DFT results

Calculations on a complex of Sn on the Si site and Ga on the Si site (Sn_{Si}–Ga_{Si}) in alpha-quartz silica (ground-state structure at each charge state q) with HSE (remark: the supercell may bias an open shell's anisotropy; not checked against measurements) yield a ΔEf (q = 0) at a hydrostatic volume change ΔV/V0 = -1.5% of 58 meV, a ΔEf (q = 0) at a hydrostatic volume change ΔV/V0 = +1.5% of -52 meV, a change in defect formation energy at -2% biaxial strain in the (001) plane for charge state 0 of 153 meV, a change in defect formation energy at +2% biaxial strain in the (001) plane for charge state 0 of -144 meV, a strain-induced shift in formation energy for the lowest-energy defect orientation, uniaxial stress along [100], -1% strain, q = 0 of 20 meV and a strain-induced shift in formation energy for the lowest-energy defect orientation, uniaxial stress along [100], +1% strain, q = 0 of -58 meV.